Computed values

DFT-r2SCAN predicts that Sc6Co2Bi in Immm, #71 has a density of states at the Fermi level of 0.62 per eV per atom.
r²SCAN+rVV10 predicts that CuTe in P4/nmm, #129 has a density of states at the Fermi level of 0.51 per eV per atom.
DFT-r2SCAN gives Ba2MgAg4Zn3 in P-4m2 a density of states at the Fermi level of 0.48 per eV per atom.
DFT-r2SCAN gives SrNi4Si2 in I4/mcm, #140 a density of states at the Fermi level of 0.55 per eV per atom.
DFT-r2SCAN predicts that La2GeSi3 in Pmm2, #25 has a density of states at the Fermi level of 0.60 per eV per atom.
DFT-r2SCAN gives Cu12Zn5Ga2 in C2/m a density of states at the Fermi level of 0.25 per eV per atom.
r²SCAN+U gives FeSnRuO6 in P42nm, #102 a density of states at the Fermi level of 0.026 per eV per atom.
r²SCAN+U predicts that CsMg4Mn6O15 in Im-3m, #229 has a density of states at the Fermi level of 0.045 per eV per atom.
DFT-r2SCAN gives ZrPd5Au6 in Immm, #71 a density of states at the Fermi level of 0.40 per eV per atom.
DFT-r2SCAN gives BaPdPtAl in R3m, #160 a density of states at the Fermi level of 0.39 per eV per atom.
DFT-r2SCAN gives Ti6RuSi2 in P-62m, #189 a density of states at the Fermi level of 0.92 per eV per atom.
DFT-r2SCAN predicts that Ba2Mg4InSi3 in P-4m2, #115 has a density of states at the Fermi level of 0.28 per eV per atom.
DFT-r2SCAN predicts that Sc3Zn2Sn in Cmmm, #65 has a density of states at the Fermi level of 0.56 per eV per atom.
DFT-r2SCAN gives Lu6Co30P19 in P-6, #174 a density of states at the Fermi level of 0.32 per eV per atom.
DFT-r2SCAN gives Ba3Zn4In2 in C2/m, #12 a density of states at the Fermi level of 0.74 per eV per atom.
DFT-r2SCAN predicts that HfTiSnC in P-3m1, #164 has a density of states at the Fermi level of 0.47 per eV per atom.
DFT-r2SCAN predicts that MnCoPt3 in Cmcm has a density of states at the Fermi level of 0.54 per eV per atom.
DFT-r2SCAN gives Ti3Mn2Ir in P4/mmm a density of states at the Fermi level of 0.44 per eV per atom.
DFT-r2SCAN gives CuAg4Ga2 in Cmmm, #65 a density of states at the Fermi level of 0.29 per eV per atom.
DFT-r2SCAN gives Sc2AuGa3 in Pmm2, #25 a density of states at the Fermi level of 0.51 per eV per atom.
DFT-r2SCAN gives Ba2Mg4In3Sn in P-4m2 a density of states at the Fermi level of 0.53 per eV per atom.
DFT-r2SCAN predicts that Hf2V4Ga3N3 in C2/c, #15 has a density of states at the Fermi level of 0.41 per eV per atom.
r²SCAN+rVV10 gives 4Hb-TaSe2 in P63/mmc, #194 a density of states at the Fermi level of 0.44 per eV per atom.
DFT-r2SCAN gives HfCoSi2 in Immm, #71 a density of states at the Fermi level of 0.48 per eV per atom.
DFT-r2SCAN gives MgIn4Sn4 in I4/mmm, #139 a density of states at the Fermi level of 0.45 per eV per atom.
DFT-r2SCAN predicts that Zr3Co8Al in R3m, #160 has a density of states at the Fermi level of 0.93 per eV per atom.
DFT-r2SCAN gives La2Ru2Ga2C in C2/m a density of states at the Fermi level of 0.44 per eV per atom.
DFT-r2SCAN predicts that Sc4BiSbN in Cmcm has a density of states at the Fermi level of 0.68 per eV per atom.
DFT-r2SCAN predicts that Sc4TiAu5 in P4/mmm, #123 has a density of states at the Fermi level of 0.61 per eV per atom.
DFT-r2SCAN gives Sc4RuPt3 in I4/mmm, #139 a density of states at the Fermi level of 0.42 per eV per atom.
DFT-r2SCAN gives La2Pt4GeSi3 in P-4m2 a density of states at the Fermi level of 0.48 per eV per atom.
DFT-r2SCAN predicts that Ni8Pd2Cu in P-1, #2 has a density of states at the Fermi level of 1.06 per eV per atom.